Calculated properties

Q: What does r²SCAN give for ordered Rb$_{0.5}$K$_{0.5}$N$_{3}$ (#97)?
A: The mean electron effective mass is 1.20 electron masses.

Task: estimate the r²SCAN result for LiMgAl3H12 (P21/c).
Answer: mean electron effective mass 1.50 electron masses

Q: What does r2SCAN+rVV10 give for K$_{2}$BaHg$_{2}$Se$_{4}$ (#12)?
A: The mean electron effective mass is 0.22 electron masses.

Q: What does r²SCAN give for Li$_{3}$Sc$_{3}$HfS$_{8}$ (#166)?
A: The mean electron effective mass is 0.73 electron masses.

Task: estimate the r2SCAN+rVV10 result for Cs$_{2}$HfI$_{2}$Br$_{4}$ (#139).
Answer: mean electron effective mass 1.40 electron masses

Task: estimate the r²SCAN result for RbAg3S2 (C2/m).
Answer: mean electron effective mass 0.27 electron masses

Task: estimate the r2SCAN+rVV10 result for C$_{13}$H$_{9}$N$_{3}$O (#9).
Answer: mean electron effective mass 2.70 electron masses

Q: What does r2SCAN+U give for MnZrO$_{3}$ (#148)?
A: The mean electron effective mass is 2.60 electron masses.

Task: estimate the r²SCAN result for La(SeO4)Cl (C2/m).
Answer: mean electron effective mass 2.00 electron masses

Q: What does r2SCAN+rVV10 give for Li$_{2}$SrThSe$_{4}$ (#10)?
A: The mean electron effective mass is 0.71 electron masses.

Task: estimate the r2SCAN+rVV10 result for C$_{23}$H$_{12}$OS$_{2}$ (#5).
Answer: mean electron effective mass 5.60 electron masses

Q: What does r2SCAN+rVV10 give for RbAsBr4 (Cmcm)?
A: The mean electron effective mass is 0.16 electron masses.

Q: What does r2SCAN+rVV10 give for Cs$_{2}$TaBr$_{2}$Cl$_{4}$ (#139)?
A: The mean electron effective mass is 2.60 electron masses.

Q: What does r2SCAN+rVV10 give for C11H8FNO (P-1)?
A: The mean electron effective mass is 17.00 electron masses.

Q: What does r2SCAN+U give for K$_{4}$Fe$_{2}$O$_{5}$ (#14)?
A: The mean electron effective mass is 18.00 electron masses.

Q: What does r2SCAN+U give for ZnNiAs2O7 (P21/c)?
A: The mean electron effective mass is 0.36 electron masses.

Task: estimate the r2SCAN+rVV10 result for C2H6O (Pc).
Answer: mean electron effective mass 2.70 electron masses

Q: What does r2SCAN+rVV10 give for Si(SO$_{4}$)$_{2}$ (#12)?
A: The mean electron effective mass is 0.69 electron masses.

Task: estimate the r²SCAN result for primitive-mixed CuAu copper zinc tin sulphide.
Answer: mean electron effective mass 0.32 electron masses

Task: estimate the r2SCAN+rVV10 result for C$_{12}$H$_{9}$ClN$_{2}$O$_{4}$ (#2).
Answer: mean electron effective mass 2.30 electron masses

Task: estimate the r2SCAN+rVV10 result for PbInClF$_{2}$ (#11).
Answer: mean electron effective mass 1.10 electron masses

Q: What does r²SCAN give for CmMnAsO (#129)?
A: The mean electron effective mass is 3.30 electron masses.

Q: What does r²SCAN give for Ba(O$_{2}$)$_{3}$ (#15)?
A: The mean electron effective mass is 5.90 electron masses.

Task: estimate the r2SCAN+U+rVV10 result for vanadium(IV) oxybromide (#71).
Answer: mean electron effective mass 0.46 electron masses

Q: What does r2SCAN+U give for Li$_{5}$Cr$_{2}$V$_{3}$O$_{10}$ (#2)?
A: The mean electron effective mass is 47.00 electron masses.

Q: What does r2SCAN+rVV10 give for C$_{12}$H$_{10}$Cl$_{2}$N$_{2}$ (#14)?
A: The mean electron effective mass is 4.30 electron masses.

Q: What does r2SCAN+U give for Mn$_{2}$O$_{3}$(OH) (#26)?
A: The mean electron effective mass is 3.40 electron masses.

Q: What does r²SCAN give for Na$_{2}$Tl$_{2}$OsO$_{6}$ (#12)?
A: The mean electron effective mass is 0.33 electron masses.

Task: estimate the r²SCAN result for Sr10(AsO4)6S (P-3).
Answer: mean electron effective mass 0.47 electron masses

Task: estimate the r2SCAN+rVV10 result for SrPtCl6 (R-3m).
Answer: mean electron effective mass 0.50 electron masses

Q: What does r²SCAN give for Sr$_{3}$Al$_{4}$O$_{9}$ (#2)?
A: The mean electron effective mass is 0.45 electron masses.

Q: What does r2SCAN+rVV10 give for C22H4F10N4O2 (P-1)?
A: The mean electron effective mass is 1.60 electron masses.